DFT results

Formula	Symmetry	Case	Functional	Remark	Result
LiScCu4	F-43m	-	GGA-PBEsol	-	K0 108 GPa
ZrTiPt2Si2	P-4m2	-1.6% biaxial strain in the (100) plane	r2SCAN meta-GGA	doubtful	average high-frequency dielectric constant 15.68; n∞ (orientational average) 3.960
InAl4P3As2	R3m	-	MGGAC	-	conduction-band effective mass 0.35 m0
RbYS2	P63/mmc	-	GGA-PBEsol	without LO-TO splitting	top zone-centre optical mode 307 1/cm